DFT results

* Sc3Zn2Ga [P4/mmm, no. 123], neutral Sc antisite on the Zn site, cell size N_atoms = 24: HISS mean density of states in a window of roughly ±0.4 eV centred on EF 0.615 states/eV per atom
* o-ErMnO3, (001) facet, slab thickness = 5.2 Å: TASK largest atomic spin magnetic moment 3.746 Bohr magnetons